Relaxed structures from a DFT study of Se on N's site at the threading edge (a-type) dislocation in AlN (P63mc)

They can include metastable forms and reference structures, such as a clean host or a free molecule. Learned potentials proposed many of the starting structures, and made any amorphous part.

The defect in the dipole's cell (Al340N339Se, charge -1), relaxed in r2SCAN:
680
Lattice="26.4386 0 -0.0002 1.6211 26.9622 -0.0001 0 0 9.9566" pbc="T T T"
Al 23.582 18.741 0.007
N 23.62 18.847 1.747
N 8.993 9.059 1.825
N 20.876 19.08 1.814
Se 23.766 21.587 1.75
N 20.034 21.935 1.845
N 18.883 0.213 1.898
N 22.178 0.159 1.899
N 25.504 0.275 1.897
N 2.384 0.44 1.897
N 15.574 0.381 1.897
N 5.698 0.611 1.899
N 12.26 0.58 1.899
N 8.979 0.679 1.9
N 20.561 2.824 1.897
N 23.802 2.835 1.897
N 0.644 2.947 1.898
N 17.31 2.912 1.898
N 3.959 3.114 1.9
N 14.012 3.086 1.9
N 7.316 3.317 1.903
N 10.661 3.307 1.903
N 19.006 5.521 1.895
N 22.185 5.482 1.894
N 25.374 5.524 1.895
N 15.799 5.642 1.9
N 2.165 5.651 1.9
N 5.462 5.866 1.909
N 12.517 5.859 1.908
N 8.989 6.25 1.936
N 20.663 8.19 1.885
N 23.726 8.186 1.886
N 17.62 8.285 1.886
N 26.781 8.274 1.887
N 3.347 8.457 1.883
N 14.633 8.466 1.883
N 6.222 8.746 1.86
N 11.764 8.749 1.86
N 22.199 10.886 1.876
N 25.186 10.936 1.878
N 19.218 10.957 1.878
N 1.7 11.105 1.88
N 16.279 11.138 1.879
N 4.603 11.36 1.875
N 13.38 11.376 1.875
N 7.497 11.614 1.862
N 10.489 11.617 1.861
N 20.724 13.615 1.867
N 23.681 13.594 1.865
N 26.616 13.749 1.874
N 17.809 13.81 1.873
N 3.08 14.003 1.879
N 14.904 14.04 1.877
N 6.002 14.226 1.875
N 11.982 14.239 1.873
N 8.992 14.304 1.872
N 22.196 16.237 1.856
N 25.131 16.356 1.864
N 19.319 16.462 1.857
N 1.569 16.647 1.875
N 16.422 16.714 1.874
N 4.499 16.867 1.88
N 13.484 16.893 1.877
N 7.486 16.977 1.879
N 10.496 16.984 1.878
N 26.424 19.265 1.874
N 18.016 19.378 1.867
N 2.919 19.502 1.88
N 15.053 19.549 1.877
N 5.936 19.631 1.883
N 8.986 19.68 1.883
N 12.035 19.651 1.881
N 16.848 22.143 1.878
N 27.478 22.051 1.882
N 4.238 22.227 1.886
N 7.401 22.322 1.889
N 10.551 22.341 1.888
N 13.696 22.279 1.886
N 22.108 24.476 1.917
N 18.736 24.642 1.894
N 25.531 24.555 1.915
N 2.444 24.735 1.893
N 15.436 24.842 1.893
N 5.73 24.899 1.894
N 8.97 24.984 1.895
N 12.193 24.965 1.894
Al 18.918 2.015 2.476
Al 22.18 1.969 2.476
Al 25.465 2.07 2.477
Al 2.333 2.229 2.478
Al 15.628 2.175 2.477
Al 5.666 2.41 2.478
Al 12.304 2.381 2.478
Al 8.986 2.49 2.478
Al 20.587 4.623 2.479
Al 23.786 4.633 2.479
Al 0.576 4.737 2.481
Al 17.378 4.708 2.48
Al 3.851 4.898 2.484
Al 14.12 4.875 2.483
Al 7.214 5.104 2.503
Al 10.769 5.096 2.503
Al 19.111 7.318 2.483
Al 22.193 7.279 2.482
Al 25.281 7.321 2.483
Al 1.913 7.44 2.487
Al 16.057 7.435 2.485
Al 4.914 7.627 2.489
Al 13.069 7.624 2.488
Al 7.739 7.932 2.496
Al 10.248 7.931 2.496
Al 20.69 9.984 2.481
Al 23.706 9.979 2.481
Al 17.696 10.083 2.482
Al 26.711 10.069 2.483
Al 3.233 10.252 2.483
Al 14.751 10.267 2.481
Al 6.133 10.519 2.479
Al 11.854 10.524 2.478
Al 8.994 10.757 2.477
Al 19.221 12.745 2.477
Al 22.199 12.671 2.476
Al 25.185 12.723 2.479
Al 1.694 12.897 2.482
Al 16.293 12.938 2.477
Al 4.603 13.146 2.481
Al 13.386 13.166 2.478
Al 7.514 13.363 2.483
Al 10.473 13.368 2.482
Al 20.711 15.39 2.475
Al 23.691 15.367 2.471
Al 26.631 15.532 2.485
Al 17.808 15.607 2.471
Al 3.089 15.794 2.481
Al 14.904 15.836 2.477
Al 6.017 15.999 2.483
Al 11.969 16.013 2.481
Al 8.993 16.073 2.482
Al 22.24 18.006 2.467
Al 25.06 18.14 2.488
Al 19.375 18.249 2.456
Al 1.513 18.431 2.481
Al 16.488 18.513 2.473
Al 4.459 18.651 2.482
Al 13.52 18.679 2.477
Al 7.472 18.757 2.48
Al 10.505 18.765 2.479
Al 21.324 20.739 2.523
Al 26.087 20.96 2.549
Al 18.355 21.15 2.461
Al 2.707 21.277 2.468
Al 15.232 21.331 2.467
Al 5.845 21.412 2.474
Al 12.107 21.436 2.473
Al 8.98 21.464 2.475
Al 20.345 23.697 2.463
Al 27.273 23.83 2.471
Al 17.03 23.92 2.466
Al 4.128 24.007 2.472
Al 7.368 24.109 2.474
Al 10.576 24.129 2.474
Al 13.785 24.065 2.471
Al 22.127 26.295 2.472
Al 18.812 26.434 2.471
Al 25.494 26.368 2.47
Al 2.382 26.523 2.474
Al 15.498 26.633 2.472
Al 5.694 26.689 2.475
Al 8.971 26.78 2.475
Al 12.222 26.762 2.474
Al 23.839 23.792 2.553
N 7.707 7.841 4.348
N 10.278 7.839 4.348
N 8.994 10.726 4.334
N 23.699 15.348 4.346
N 22.251 18.012 4.328
N 19.332 18.198 4.33
N 21.207 20.729 4.316
N 18.922 2.027 4.388
N 22.182 1.985 4.388
N 25.466 2.097 4.385
N 15.627 2.202 4.388
N 2.336 2.263 4.387
N 5.671 2.439 4.392
N 12.299 2.409 4.392
N 8.986 2.514 4.393
N 20.588 4.633 4.383
N 23.786 4.647 4.383
N 17.383 4.719 4.385
N 0.573 4.756 4.384
N 3.847 4.922 4.389
N 14.125 4.894 4.389
N 7.23 5.137 4.397
N 10.752 5.128 4.397
N 19.116 7.314 4.375
N 22.193 7.278 4.375
N 25.278 7.32 4.375
N 1.9 7.434 4.373
N 16.072 7.423 4.373
N 4.883 7.604 4.367
N 13.1 7.597 4.367
N 20.688 9.972 4.368
N 23.708 9.968 4.369
N 17.691 10.066 4.369
N 26.716 10.056 4.37
N 3.238 10.234 4.37
N 14.744 10.242 4.369
N 6.137 10.491 4.359
N 11.849 10.493 4.359
N 19.211 12.727 4.363
N 22.199 12.654 4.36
N 25.195 12.705 4.364
N 1.707 12.881 4.369
N 16.274 12.909 4.366
N 4.617 13.124 4.367
N 13.369 13.14 4.366
N 7.522 13.342 4.357
N 10.464 13.345 4.356
N 20.71 15.378 4.351
N 26.636 15.526 4.368
N 17.784 15.571 4.358
N 3.101 15.777 4.369
N 14.886 15.811 4.366
N 6.027 15.983 4.366
N 11.958 15.996 4.365
N 8.992 16.059 4.365
N 25.072 18.154 4.357
N 1.517 18.433 4.366
N 16.468 18.49 4.363
N 4.467 18.641 4.373
N 13.509 18.667 4.369
N 7.475 18.75 4.372
N 10.501 18.757 4.371
N 26.104 21.087 4.416
N 18.299 21.159 4.373
N 2.736 21.29 4.374
N 15.214 21.335 4.376
N 5.855 21.419 4.379
N 12.102 21.44 4.377
N 8.982 21.469 4.378
N 20.346 23.724 4.387
N 17.025 23.948 4.383
N 27.301 23.877 4.381
N 4.137 24.034 4.385
N 7.372 24.128 4.384
N 10.576 24.145 4.383
N 13.782 24.084 4.383
N 22.151 26.279 4.393
N 25.494 26.385 4.378
N 18.812 26.464 4.387
N 2.389 26.565 4.385
N 5.7 26.72 4.387
N 15.493 26.663 4.387
N 8.973 26.804 4.387
N 12.219 26.785 4.387
N 23.905 23.625 4.473
Al 5.448 5.877 4.944
Al 12.532 5.866 4.943
Al 8.989 6.307 4.864
Al 8.993 9.001 4.947
Al 22.222 16.285 4.947
Al 20.871 19.053 4.92
Al 20.012 21.901 4.945
Al 18.893 0.215 4.961
Al 22.184 0.171 4.96
Al 25.503 0.302 4.962
Al 15.576 0.402 4.963
Al 2.387 0.474 4.965
Al 5.7 0.635 4.964
Al 12.261 0.601 4.963
Al 8.98 0.697 4.963
Al 20.563 2.838 4.963
Al 17.314 2.926 4.963
Al 23.803 2.854 4.963
Al 0.643 2.973 4.964
Al 3.958 3.142 4.963
Al 14.015 3.107 4.962
Al 7.316 3.343 4.957
Al 10.662 3.331 4.956
Al 19.012 5.53 4.964
Al 22.186 5.493 4.964
Al 25.37 5.539 4.964
Al 15.812 5.649 4.96
Al 2.154 5.666 4.96
Al 20.665 8.191 4.967
Al 23.725 8.189 4.968
Al 17.626 8.28 4.968
Al 26.777 8.274 4.969
Al 3.338 8.448 4.97
Al 14.641 8.451 4.968
Al 6.225 8.714 4.961
Al 11.761 8.713 4.96
Al 22.199 10.886 4.968
Al 25.189 10.935 4.969
Al 19.216 10.951 4.968
Al 1.705 11.098 4.97
Al 16.271 11.12 4.968
Al 4.613 11.341 4.968
Al 13.37 11.353 4.967
Al 7.507 11.586 4.966
Al 10.478 11.589 4.966
Al 20.726 13.62 4.965
Al 23.683 13.601 4.966
Al 17.798 13.79 4.964
Al 26.616 13.754 4.97
Al 3.089 13.989 4.969
Al 14.892 14.018 4.965
Al 6.013 14.207 4.969
Al 11.97 14.219 4.968
Al 8.992 14.288 4.968
Al 19.313 16.441 4.957
Al 25.1 16.406 4.962
Al 1.562 16.643 4.969
Al 16.418 16.693 4.961
Al 4.501 16.852 4.971
Al 13.477 16.876 4.968
Al 7.488 16.965 4.971
Al 10.493 16.973 4.97
Al 23.583 19.183 5.019
Al 26.384 19.277 4.965
Al 18.029 19.356 4.951
Al 2.909 19.494 4.973
Al 15.057 19.536 4.966
Al 5.933 19.625 4.972
Al 12.036 19.645 4.969
Al 8.986 19.676 4.971
Al 16.836 22.147 4.963
Al 27.547 22.091 4.974
Al 4.25 22.237 4.97
Al 7.404 22.33 4.969
Al 10.552 22.346 4.968
Al 13.695 22.283 4.966
Al 22.119 24.422 4.96
Al 25.572 24.571 4.956
Al 18.742 24.656 4.959
Al 2.457 24.775 4.967
Al 5.734 24.922 4.967
Al 15.439 24.861 4.963
Al 8.973 25 4.966
Al 12.195 24.98 4.965
Al 24.247 21.653 5.107
N 6.222 8.748 6.838
N 11.764 8.748 6.838
N 8.993 9.059 6.803
N 7.496 11.614 6.84
N 10.488 11.617 6.84
N 20.724 13.613 6.842
N 23.68 13.6 6.845
N 22.199 16.235 6.809
N 19.307 16.446 6.841
N 25.103 16.4 6.837
N 20.82 19.018 6.787
N 26.415 19.293 6.835
N 18.002 19.371 6.843
N 25.608 24.622 6.849
N 18.895 0.196 6.877
N 22.184 0.155 6.88
N 25.515 0.294 6.875
N 2.389 0.447 6.876
N 15.578 0.376 6.876
N 5.699 0.613 6.878
N 12.261 0.579 6.877
N 8.98 0.679 6.879
N 20.561 2.822 6.874
N 23.802 2.836 6.876
N 17.313 2.906 6.876
N 0.648 2.953 6.875
N 3.961 3.117 6.878
N 14.014 3.084 6.878
N 7.317 3.317 6.881
N 10.662 3.306 6.881
N 19.006 5.52 6.873
N 22.185 5.482 6.872
N 25.374 5.526 6.874
N 15.801 5.64 6.878
N 2.166 5.654 6.878
N 5.463 5.867 6.887
N 12.518 5.858 6.887
N 8.989 6.25 6.914
N 20.663 8.19 6.864
N 23.726 8.187 6.864
N 17.62 8.284 6.864
N 26.781 8.276 6.865
N 3.346 8.46 6.862
N 14.633 8.465 6.861
N 22.199 10.887 6.854
N 25.185 10.939 6.856
N 19.218 10.956 6.855
N 1.698 11.111 6.859
N 16.278 11.135 6.858
N 4.602 11.362 6.854
N 13.38 11.375 6.853
N 17.806 13.803 6.852
N 26.608 13.764 6.853
N 3.077 14.008 6.857
N 14.903 14.038 6.855
N 6.001 14.226 6.853
N 11.981 14.238 6.852
N 8.992 14.304 6.851
N 1.561 16.661 6.857
N 16.418 16.711 6.853
N 4.496 16.868 6.858
N 13.481 16.893 6.855
N 7.485 16.976 6.857
N 10.494 16.984 6.856
N 23.541 19.051 6.883
N 2.917 19.506 6.861
N 15.046 19.55 6.855
N 5.935 19.63 6.862
N 8.985 19.68 6.862
N 12.033 19.652 6.86
N 20.054 21.906 6.858
N 16.848 22.141 6.866
N 27.545 22.082 6.867
N 4.25 22.229 6.87
N 7.404 22.323 6.869
N 10.551 22.341 6.868
N 13.696 22.279 6.867
N 22.13 24.426 6.87
N 18.746 24.629 6.875
N 2.461 24.752 6.876
N 15.438 24.84 6.872
N 5.734 24.902 6.873
N 8.972 24.985 6.873
N 12.194 24.965 6.873
N 24.394 21.963 7.156
Al 23.944 23.764 7.346
Al 20.714 15.387 7.442
Al 23.686 15.376 7.442
Al 26.611 15.558 7.448
Al 22.218 17.986 7.4
Al 19.338 18.223 7.446
Al 25.021 18.201 7.409
Al 16.477 18.511 7.449
Al 21.335 20.64 7.436
Al 26.056 21.04 7.39
Al 18.355 21.137 7.438
Al 15.232 21.33 7.449
Al 20.369 23.681 7.441
Al 27.286 23.849 7.445
Al 17.035 23.918 7.446
Al 22.146 26.263 7.446
Al 18.818 26.424 7.449
Al 18.923 2.006 7.453
Al 22.179 1.967 7.453
Al 25.469 2.08 7.456
Al 2.335 2.234 7.457
Al 15.631 2.172 7.455
Al 5.667 2.411 7.457
Al 12.305 2.381 7.456
Al 8.987 2.49 7.457
Al 20.586 4.622 7.457
Al 23.786 4.635 7.458
Al 0.578 4.741 7.46
Al 17.379 4.705 7.457
Al 3.852 4.9 7.463
Al 14.121 4.873 7.461
Al 7.214 5.105 7.481
Al 10.77 5.095 7.482
Al 19.111 7.318 7.461
Al 22.192 7.28 7.46
Al 25.281 7.322 7.461
Al 1.913 7.442 7.465
Al 16.058 7.434 7.463
Al 4.914 7.629 7.467
Al 13.069 7.623 7.466
Al 7.738 7.933 7.474
Al 10.247 7.931 7.474
Al 20.69 9.984 7.458
Al 23.706 9.98 7.458
Al 17.696 10.082 7.459
Al 26.71 10.072 7.461
Al 3.231 10.255 7.461
Al 14.75 10.265 7.459
Al 6.132 10.521 7.458
Al 11.854 10.524 7.457
Al 8.993 10.757 7.456
Al 19.221 12.743 7.454
Al 22.199 12.672 7.452
Al 25.183 12.727 7.455
Al 1.688 12.906 7.457
Al 16.29 12.934 7.456
Al 4.6 13.149 7.459
Al 13.384 13.165 7.457
Al 7.513 13.364 7.461
Al 10.472 13.368 7.46
Al 17.799 15.596 7.452
Al 3.081 15.8 7.458
Al 14.901 15.835 7.454
Al 6.014 16 7.461
Al 11.968 16.013 7.459
Al 8.991 16.073 7.46
Al 1.492 18.451 7.456
Al 4.455 18.652 7.458
Al 13.516 18.679 7.455
Al 7.471 18.756 7.458
Al 10.503 18.764 7.458
Al 2.716 21.281 7.456
Al 5.85 21.412 7.455
Al 12.107 21.435 7.453
Al 8.981 21.463 7.455
Al 4.133 24.01 7.451
Al 7.37 24.109 7.453
Al 10.577 24.129 7.453
Al 13.786 24.065 7.45
Al 25.511 26.385 7.452
Al 2.387 26.534 7.453
Al 15.5 26.631 7.451
Al 5.696 26.691 7.454
Al 8.971 26.781 7.454
Al 12.222 26.762 7.453
Al 24.279 21.913 9.144
N 4.884 7.603 9.345
N 13.1 7.597 9.345
N 7.707 7.841 9.326
N 10.278 7.839 9.326
N 20.687 9.969 9.346
N 23.709 9.966 9.347
N 17.689 10.063 9.347
N 26.717 10.053 9.348
N 3.24 10.232 9.347
N 14.744 10.243 9.347
N 6.138 10.49 9.337
N 11.849 10.493 9.337
N 8.994 10.726 9.312
N 22.197 12.647 9.338
N 19.204 12.718 9.339
N 25.198 12.699 9.34
N 1.712 12.876 9.345
N 16.274 12.911 9.345
N 4.619 13.124 9.345
N 13.369 13.141 9.344
N 7.523 13.342 9.335
N 10.465 13.346 9.335
N 20.692 15.348 9.323
N 23.697 15.334 9.327
N 26.648 15.511 9.334
N 17.786 15.578 9.338
N 3.103 15.778 9.346
N 14.887 15.812 9.344
N 6.027 15.984 9.345
N 11.958 15.996 9.343
N 8.993 16.06 9.343
N 22.169 17.903 9.262
N 25.117 18.103 9.282
N 19.358 18.223 9.323
N 1.502 18.437 9.347
N 16.479 18.493 9.342
N 13.514 18.668 9.348
N 10.502 18.758 9.35
N 21.445 20.749 9.257
N 25.99 21.033 9.306
N 18.375 21.148 9.347
N 23.893 23.767 9.281
N 18.92 2.032 9.364
N 22.182 1.993 9.364
N 25.468 2.1 9.365
N 15.627 2.2 9.366
N 2.335 2.26 9.366
N 5.67 2.438 9.371
N 12.299 2.407 9.371
N 8.986 2.512 9.371
N 20.588 4.635 9.361
N 23.787 4.649 9.361
N 17.382 4.72 9.362
N 0.574 4.756 9.363
N 3.847 4.921 9.368
N 14.124 4.893 9.368
N 7.23 5.136 9.375
N 10.753 5.127 9.375
N 19.115 7.314 9.353
N 22.193 7.278 9.353
N 25.278 7.32 9.353
N 1.9 7.434 9.352
N 16.071 7.423 9.351
N 4.46 18.643 9.35
N 7.473 18.751 9.351
N 2.687 21.287 9.367
N 15.238 21.332 9.356
N 5.841 21.419 9.36
N 12.109 21.439 9.356
N 8.98 21.469 9.357
N 20.383 23.727 9.361
N 17.039 23.942 9.361
N 27.259 23.862 9.371
N 4.126 24.03 9.364
N 7.369 24.126 9.362
N 10.577 24.144 9.361
N 13.787 24.081 9.361
N 22.146 26.297 9.367
N 25.498 26.398 9.372
N 18.816 26.46 9.364
N 2.383 26.557 9.366
N 5.697 26.717 9.366
N 15.496 26.659 9.365
N 8.972 26.802 9.366
N 12.22 26.783 9.365
Al 8.989 6.307 9.842
Al 18.892 0.222 9.936
Al 22.18 0.183 9.935
Al 25.504 0.306 9.942
Al 15.578 0.4 9.94
Al 2.384 0.469 9.944
Al 5.698 0.633 9.943
Al 12.262 0.598 9.941
Al 8.98 0.696 9.941
Al 20.562 2.84 9.941
Al 17.313 2.928 9.94
Al 23.803 2.857 9.941
Al 0.643 2.973 9.943
Al 3.957 3.14 9.941
Al 14.015 3.106 9.94
Al 7.316 3.341 9.935
Al 10.662 3.33 9.934
Al 19.011 5.53 9.942
Al 22.186 5.493 9.943
Al 25.37 5.539 9.942
Al 15.812 5.65 9.938
Al 2.154 5.665 9.939
Al 5.448 5.875 9.922
Al 12.532 5.866 9.921
Al 20.664 8.19 9.946
Al 23.725 8.187 9.946
Al 17.625 8.279 9.946
Al 26.777 8.273 9.947
Al 3.339 8.447 9.948
Al 14.641 8.451 9.947
Al 6.225 8.713 9.939
Al 11.761 8.713 9.938
Al 8.993 9.001 9.925
Al 19.213 10.946 9.947
Al 22.199 10.88 9.947
Al 25.19 10.93 9.948
Al 1.707 11.094 9.948
Al 16.272 11.121 9.946
Al 4.614 11.341 9.946
Al 13.37 11.353 9.945
Al 7.507 11.586 9.945
Al 10.478 11.589 9.944
Al 20.717 13.6 9.945
Al 23.685 13.584 9.945
Al 26.624 13.741 9.947
Al 17.799 13.793 9.943
Al 3.091 13.988 9.946
Al 14.892 14.019 9.944
Al 6.014 14.207 9.948
Al 11.97 14.219 9.946
Al 8.992 14.289 9.946
Al 19.319 16.448 9.934
Al 25.124 16.35 9.949
Al 1.565 16.64 9.944
Al 16.418 16.694 9.941
Al 4.502 16.852 9.949
Al 13.478 16.877 9.947
Al 7.488 16.966 9.949
Al 10.493 16.973 9.948
Al 20.916 19.072 9.907
Al 26.369 19.271 9.947
Al 18.041 19.356 9.938
Al 15.065 19.535 9.946
Al 12.039 19.644 9.948
Al 8.985 19.676 9.949
Al 20.113 21.898 9.898
Al 16.876 22.139 9.936
Al 27.457 22.059 9.936
Al 4.225 22.233 9.946
Al 7.397 22.329 9.947
Al 10.554 22.345 9.946
Al 13.707 22.281 9.944
Al 22.146 24.454 9.928
Al 18.756 24.65 9.937
Al 25.531 24.587 9.943
Al 2.439 24.761 9.942
Al 5.727 24.917 9.945
Al 15.446 24.855 9.941
Al 8.972 24.998 9.944
Al 12.197 24.977 9.943
Al 22.194 16.209 9.951
Al 2.9 19.49 9.951
Al 5.929 19.624 9.95
